- La2O2Te (I4/mmm), +1.5% uniaxial strain along [110]: PBEsol (remark: without LO-TO splitting) ω_max(Γ) 423 cm^-1
- Ge3C (P63mc): HSE06 (remark: without LO-TO splitting) ω_max(Γ) 643 cm^-1
- TaSi2C3 (P3m1), +2% uniaxial strain along [0001]: HSEsol (remark: without LO-TO splitting) ω_max(Γ) 795 cm^-1
- B4NAs3 (Amm2): PBEsol (remark: without LO-TO splitting) ω_max(Γ) 840 cm^-1
- VAl2F4 (I4/mmm): PBEsol (remark: without LO-TO splitting) ω_max(Γ) 593 cm^-1
- Pb4SnS5 (C2/m): PET-MAD-S 1.6 (machine-learned potential) (remark: without LO-TO splitting) ω_max(Γ) 221 cm^-1
- TiSn2Se6 (C2/m), -3.6% uniaxial strain along [010], other dimensions held: r2SCAN+D3(BJ) (remark: without LO-TO splitting) ω_max(Γ) 280 cm^-1
- CrTi2SiC4 (P3m1): r2SCAN (remark: without LO-TO splitting) ω_max(Γ) 772 cm^-1
- Na2SnGeCl6 (R3): PET-MAD-S 1.6 (machine-learned potential) (remark: without LO-TO splitting) ω_max(Γ) 300 cm^-1
- kesterite-type Cu2ZnGeSe4: r2SCAN (remark: without LO-TO splitting) ω_max(Γ) 256 cm^-1
- Mg3Nb2O8 (C2/m), -3% uniaxial strain along [001]: HISS (remark: without LO-TO splitting) ω_max(Γ) 902 cm^-1
- Ni3Pd (I4/mmm), on the lattice of Pt3Pd: PBEsol (remark: without LO-TO splitting) ω_max(Γ) 126 cm^-1